Simulation summary

formula	space group	system	functional	result
BaAuCuGe₂	I4̄m2	-	DFT (r2SCAN)	electronic DOS in a window of about ±0.2 eV centered on the Fermi energy 0.357 states/eV per atom; isotropically averaged Drude plasma energy 5.146 eV; free-carrier plasma energy in the ab plane 4.814 eV; ħω_p,c 5.751 eV; ⟨ρλ⟩ (orientational average) 15.04 10⁻¹⁶ Ω m²; bulk resistivity × MFP, basal plane 16.33 10⁻¹⁶ Ω m²
VPbO2	R-3m	-1% uniaxial strain along [11-20]	DFT (PBEsol)	lattice constant c 20.69 angstrom; density 8.466 g/cm3; mean NN distance 2.137 angstrom; min. Pb–1NN distance 2.492 angstrom; distance from lead to the furthest atom in its first coordination sphere 2.492 angstrom; average strain perpendicular to the loading direction 0.470 %